First-principles data

orthorhombic indium antimonate (Cmmm); AFQMC on cohesion (with the RPA's size correction); AFQMC atomization energy per atom 4.42 eV per atom; proportion of the cohesion energy arising from correlation effects 50 %
monoclinic BaCdH4 (P2_1/m); AFQMC on cohesion (with the RPA's size correction); AFQMC atomization energy per atom 2.33 eV per atom; proportion of the cohesion energy arising from correlation effects 31 %
anti-Ruddlesden-Popper Ba4Sb2O; AFQMC on cohesion (with the RPA's size correction); AFQMC atomization energy per atom 4.00 eV per atom; proportion of the cohesion energy arising from correlation effects 40 %
zinc-blende aluminium phosphide (F-43m); AFQMC on cohesion (with the RPA's size correction); AFQMC atomization energy per atom 4.32 eV per atom; proportion of the cohesion energy arising from correlation effects 38 % [observed: cohesive energy 197.6 kcal/mol (atomization energy per formula unit)]